DFT results

Compound, Symmetry, Case, Theory, Remark, me* [m_e], lab value
C9H5N, P-1, (010) plane strained biaxially by -1.5%, rVV10, doubtful, 1.37, -
SnS2 (tin disulfide), -, isolated sheet, DFT-r2SCAN, -, 0.38, -
Ca2TeF2, P-3m1, (11-20) plane strained biaxially by -0.5%, vdW-DF2, -, 0.48, -
SO2, Aea2, -, TM, -, 3.06, -
C6H14O5, C2, P = 3 GPa, DFT (LDA), -, 3.22, -
K2CaH4, I4/mmm, -, DFT-PBEsol, -, 0.93, -
BeP2 (beryllium diphosphide), P21/c, -, DFT-r2SCAN, doubtful, 0.45, -
Si (silicon), C2/m, (010) plane strained biaxially by +3.6%, WC, doubtful, 0.26, unstrained Si (phase not stated): electron mass 0.19 m_e (smallest effective mass)
MgC2 (magnesium acetylide), P42/mnm, (110) plane strained biaxially by -0.75%, vdW-DF-C09, -, 0.42, -
C18H18Br2N2O2, P-1, P = 1 GPa, mTASK, -, 2.77, -
LiVSe2, R3m, (0001) plane strained biaxially by -0.75%, mBJ, -, 1.05, -
SiC (silicon carbide), P3m1, -2% uniaxial strain parallel to [1-100], EV93, -, 0.36, unstrained SiC (phase not stated): electron mass 0.6 m_e
AgZnAsO4, I-4, -, OFR2, -, 0.32, -
CI4, I-42m, -, HSE06+D3, -, 0.87, -
LaMoN3, P21/m, (001) plane strained biaxially by +2%, DFT-r2SCAN, -, 1.33, -
ordered TlBr0.8I0.2, C2/m, (001) plane strained biaxially by +3%, DFT-PBEsol, -, 0.31, -